* zinc-blende GaAs in F-43m, Hf on Ga's site, charge 0, spin 1/2, about D2 symmetry, nucleus: As with 4 Ga at 2.44 to 2.46 Å, 6.23 Å from the atom with the most spin, mean of 4 alike: DD-PBE0 on HSE06 geometries ⁷⁵As NQCC -5.14 MHz, N↑ − N↓ in the atom's Voronoi cell 0.006 electrons